First-principles data

HfO2Sc2 (Immm), constrained to the Sc2HfN2 lattice / DFT-r2SCAN / mean nearest-neighbour (NN) spacing: 2.243 Å / mean distance between the oxygen site and the 6 closest atoms: 2.250 Å
Au3Pt (C2/m) / DFT-HSE06 / density of states within about 0.4 eV of the Fermi energy: 0.304 states/eV per atom
1T-niobium ditelluride / r2SCAN+D3(BJ) / density of states within about 0.2 eV of the Fermi energy: 0.628 states/eV per atom / mean magnitude of the group velocity on the Fermi surface: 4.560 10⁵ m/s
Al4NP3 (Amm2), under 8 GPa / DFT-r2SCAN / cell volume per atom: 16.4 Å³/atom
NSc3Zn (Pm-3m) / DFT-HSE06 / wavenumber of the lowest-lying optical phonon at the Brillouin zone centre (negative if imaginary): 144.2 cm-1
ScY4N5 (I4/m) / MN12-SX / calculated energy band gap: 1.35 eV
RbTaF6 (Fm-3m) / DFT (LDA) / shear modulus (VRH average): 6.04 GPa / E_Hill: 16.65 GPa / elastic stiffness c11: 60.42 GPa / elastic stiffness c12: 4.21 GPa / elastic stiffness c44: 0.37 GPa
F6LiSrZn (P312) / MACE-MPA-0 (machine-learned potential) / wavenumber of the lowest-lying optical phonon at the Brillouin zone centre (negative if imaginary): 85.35 cm-1